[GGA-PBE] ZnAl (R-3m), +1% biaxial strain in the (0001) plane: density of states within about 0.2 eV of the Fermi level = 0.315 states/eV per atom, mean Fermi velocity = 14.31 10⁵ m/s, energy relative to the unstrained cell = 1.009 meV/atom, mean in-plane stress, positive in tension = 0.703 GPa
[LDA] TiPd4AlI2 (Imm2), +1.2% biaxial strain in the (001) plane: density of states within about 0.2 eV of the Fermi level = 0.715 states/eV per atom
[GGA-PBE] HfZr (P-6m2), +1% biaxial strain in the (0001) plane: density of states within about 0.2 eV of the Fermi level = 0.882 states/eV per atom, mean Fermi velocity = 3.132 10⁵ m/s
[GGA-PBEsol] BiPd (P63/mmc): density of states within about 0.2 eV of the Fermi level = 0.478 states/eV per atom, mean Fermi velocity = 8.554 10⁵ m/s